{"formula": "5-fold site of α-AlF3(01-12)", "case": "ligand transfer F* + SiCl4 → Cl* + SiFCl3, which hands Cl to a top Al atom (originally bonded to 5 F; already with 1 Cl in place of as many F), surface area of 1.92 nm² per cell", "xc": "ωB97M-V//r2SCAN+rVV10", "remark": "not checked against measurements", "most strongly bound state energy found, relative to the isolated reactants [eV]": -1.31}
{"formula": "ZnF2(110) with one added ZnF2 unit", "case": "ligand transfer F* + HCl → Cl* + HF, which hands Cl to the added Zn atom (originally bonded to 5 F), 1.65 nm² cell", "xc": "rev-vdW-DF2//r2SCAN+rVV10", "remark": "not checked against measurements", "most strongly bound state energy found, relative to the isolated reactants [eV]": -1.17}